First-principles data

With Boltzmann equation in the hybrid HSE06, with Be's mass set to 200.6, we obtain for HgBeTe2 (space group I-42d) (temperature: 300, mass of: Be, mass: 200.6) a mean lattice thermal conductivity at 300 K by the Boltzmann equation in HSE06, with one element's mass changed of 2.93 W/(m K), a lattice thermal conductivity in its best direction at 300 K by the Boltzmann equation in HSE06, with one element's mass changed of 3.02 W/(m K), a lattice thermal conductivity in its worst direction at 300 K by the Boltzmann equation in HSE06, with one element's mass changed of 2.74 W/(m K), a ratio of the best direction's lattice thermal conductivity to the worst's at 300 K by the Boltzmann equation in HSE06, with one element's mass changed of 1.10, a mean lattice thermal conductivity with one isotope of each element at 300 K by the Boltzmann equation in HSE06, with one element's mass changed of 2.93 W/(m K) and a mean width of the phonons, as a share of their frequency, at 300 K by the Boltzmann equation in HSE06, with one element's mass changed of 2.70 %.